Computed values

bare Ru(0001) versus amorphous SiO2 with 4.1 OH per nm², initial uptake of tricarbonyl(2,3-dimethylbutadiene)ruthenium after the inhibitor bis(dimethylamino)dimethylsilane (100 Pa; a full layer wherever it stays), precursor at 10 Pa
functional: transition-state theory on r2SCAN+rVV10 (no better than guessing on published processes)
remark: this method missed its lab check on sticking probabilities; first steps on ideal surfaces, not a film's selectivity; one patch of a glass that a learned potential made; the slab has a lower form; this approach missed its lab check on selectivity; uptake on Ru(0001) may be too high; uptake on SiO2 may be too high
lg of the substrate-to-substrate uptake rate ratio, Ru(0001) divided by SiO2, T = 150 °C: 6.0
lg of the substrate-to-substrate uptake rate ratio, Ru(0001) divided by SiO2, T = 250 °C: 5.0
lg of the substrate-to-substrate uptake rate ratio, Ru(0001) divided by SiO2, T = 350 °C: 4.3